First-principles data

ωB97M-V/SMD//B3LYP-D4 with no outer waters gives [TiF(OH)2(H2O)3](aq) (octahedral, doublet) an intrinsic atomic orbital charge on Ti of 1.38 e, an intrinsic atomic orbital charge on the F ligand of -0.64 e, a mean intrinsic atomic orbital charge per water ligand of 0.14 e, a mean intrinsic atomic orbital charge per hydroxide ligand of -0.57 e, an intrinsic atomic orbital charge on the most positive H of 0.435 e and a spin population on Ti of 0.98.